DFT results

Within r²SCAN, rubidium silver iodide (RbAg3I6) (Cmmm) is found to have a D_calc of 5.125 g cm⁻³, an average nearest-neighbor distance of 2.880 Å, a unit-cell parameter a of 10.46 Å, a cell parameter along the b axis of 15.59 Å, a length of lattice vector c of 4.653 Å and a d_avg (I site to first-shell neighbours) of 2.954 Å.
Within GGA-PBEsol, CdMn3Se2Te2 (R3m) (in the CdZn3Se2Te2 lattice) is found to have a N(E) within ~0.2 eV of EF of 0.453 states/eV per atom, a spin polarisation near the Fermi level of -39.73 % and a largest on-site spin moment of 4.258 μB.
Within HSE, CoGe2 (C2/m) is found to have a N(E) within ~0.2 eV of EF of 0.342 states/eV per atom.
the Ca-Re-Rh compound Ca2ReRh3 (R-3m) was studied in OFR2, where its N(E) within ~0.2 eV of EF equals 0.523 states/eV per atom.
Within PET-OMat-S (machine-learned potential), palladium platinum germanide (Pd2Pt4Ge3) (Amm2) (uniaxial strain ε = +1% along [010]) is found to have a volume per atom of 16 Å³/atom.
Rb2K2AgAuAs2 (Pm) (in the Rb2K2AgAuP2 lattice) was studied in revM11, where its calculated smallest valence-to-conduction band gap at the same k-point equals 5.910 eV.
Within GGA-PBEsol, U4Te3O4 (I4/mmm) (uniaxial strain ε = +3% along [001]) is found to have a largest on-site spin moment of 1.895 μB, an energy difference ΔE with respect to the unstrained lattice of 2.333 meV per atom and a uniaxial tensile stress (negative in compression) of 1.001 GPa.
Ag2Al2GeO6 (C2/m) was studied in GGA-PBEsol, where its volume per atom equals 11 Å³/atom.